DFT results

When hexagonal VMoSe2Te2 (P-6m2, No. 187) is calculated with r²SCAN+rVV10 (remark: without LO-TO splitting), the highest phonon wavenumber at q = 0 (without LO–TO splitting) is 337 1/cm.
When rhombohedral ordered Hg0.2Zn0.8Te (R3m, No. 160) is calculated with PET-OMat-S (machine-learned potential), the formation energy is -0.4 eV per atom.
We ran MACE-MPA-0 (machine-learned potential) on Ti4CoPd (P4/mmm) and found that its single-crystal elastic constant C44 is 67.44 GPa, its ν_VRH is 0.367, its longitudinal acoustic velocity (polycrystalline average) is 5.824 km/s, its vt (polycrystal) is 2.669 km/s and its θD^el is 361.2 K.
We ran DFT-LDA on orthorhombic ordered Cd0.25Zn0.75S0.5Se0.5 (Amm2, No. 38) and found that its formation energy is -0.7 eV per atom.
We ran hybrid DFT (HSE06) on Ga3Al2P4Sb (R3m) and found that its volume per atom is 22 Å^3/atom.
When tetragonal Cd3InGa8 (P-4m2, No. 115) is calculated with DFT (r2SCAN), the volume per atom is 21 Å^3/atom.
When rhombohedral Sr3Sc4O9 (R3, No. 146) is calculated with MACE-MPA-0 (machine-learned potential), the single-crystal elastic constant C44 is 37.98 GPa, the ν_VRH is 0.290, the longitudinal acoustic velocity (polycrystalline average) is 6.797 km/s, the vt (polycrystal) is 3.699 km/s and the θD^el is 508.6 K.
We ran PET-MAD-S 1.6 (machine-learned potential) on SrCaF2 (R-3m) and found that its lowest zone-center optical phonon frequency (negative if imaginary) is 124.7 1/cm.
When tetragonal Fe4HfSi3 (P4/mmm, No. 123) (under biaxial strain of -1% in the (001) plane) is calculated with DFT (r2SCAN), the strain energy is 3.505 meV atom⁻¹ and the direction-averaged in-plane stress σip (positive for tension) is -4.972 GPa.
When PtSn2 (Pnnm) is calculated with MS-B86bl, the computed bandgap is 0.0 eV.
We ran DFT (r2SCAN) on BeGaAlTe4 (I-4) (remark: without LO-TO splitting) and found that its highest phonon wavenumber at q = 0 (without LO–TO splitting) is 445 1/cm.
We ran SevenNet-0 (machine-learned potential) on monoclinic Sc4S3O5 (Cm, No. 8) and found that its bulk modulus is 61 GPa.
We ran PET-OMat-S (machine-learned potential) on tetragonal TiVGe (I4/mmm, No. 139) and found that its formation energy is -0.6 eV per atom.
When wolframite-type InVO4 (under biaxial strain of +3% in the (001) plane) is calculated with hybrid DFT (HSE06), the computed direct band gap is 3.018 eV.
When tetragonal BaZn2PtAu (I4mm, No. 107) is calculated with hybrid DFT (HSE06), the lowest zone-center optical phonon frequency (negative if imaginary) is 57.04 1/cm.
When tetragonal VMnZn (I4mm, No. 107) is calculated with DFT (PBEsol) (remark: without LO-TO splitting), the highest phonon wavenumber at q = 0 (without LO–TO splitting) is 317 1/cm.
When Ga3Al2N4Sb (Cm) is calculated with DFT (PBEsol), the volume per atom is 13 Å^3/atom.
We ran PET-OMAD-S (machine-learned potential) on tetragonal CdHg2S3 (I-4m2, No. 119) and found that its volume per atom is 25 Å^3/atom.
When monoclinic CrCuTe4 (P2/m, No. 10) (biaxially strained by +3% in the (100) plane, cell otherwise fixed) is calculated with DFT (PBEsol), the N(E) within ~0.2 eV of EF is 0.403 states/eV per atom, the spin polarisation near the Fermi level is -35.51 %, the highest spin magnetic moment among all atomic sites is 2.762 μ_B, the strain energy is 13.31 meV atom⁻¹ and the direction-averaged in-plane stress σip (positive for tension) is 2.703 GPa.
When orthorhombic ordered CdSe0.6Te0.4 (Imm2, No. 44) is calculated with DFT (r2SCAN), the lowest zone-center optical phonon frequency (negative if imaginary) is 30.28 1/cm.
When FeSi2 (P4/mmm) (-0.8% biaxial strain in the (001) plane) is calculated with hybrid DFT (HSE06) (remark: without LO-TO splitting), the highest phonon wavenumber at q = 0 (without LO–TO splitting) is 581 1/cm.
When monoclinic CaSb2 (P21/m, No. 11) is calculated with r²SCAN-L, the volume per atom is 29 Å^3/atom.
When trigonal Li3AlGa2O6 (P-31m, No. 162) is calculated with evGW0@PBEsol, the computed bandgap is 7.1 eV.
We ran N12 on rhombohedral VRuCoSi3 (R3m, No. 160) (under biaxial strain of +1% in the (0001) plane) and found that its N(E) within ~0.2 eV of EF is 0.872 states/eV per atom, its strain energy is 2.539 meV atom⁻¹ and its direction-averaged in-plane stress σip (positive for tension) is 2.416 GPa.